Task: estimate the DFT-HSE06 result for the aluminum–oxygen complex (Al$_\text{La}$–O$_\text{i}$) in A-type La$_2$O$_3$ (charge +1, spin 1/2, about C1 symmetry, nucleus: La with 7 O at 2.34 to 2.72 Å, 4.79 Å from the atom with the most spin) (remark: the isotropic part lacks core polarization).
Answer: smallest-magnitude principal value of the ¹³⁹La hyperfine tensor 13.1 MHz, ¹³⁹La A-tensor principal component (intermediate in magnitude) 13.1 MHz and largest-magnitude principal value of the ¹³⁹La hyperfine tensor 24.1 MHz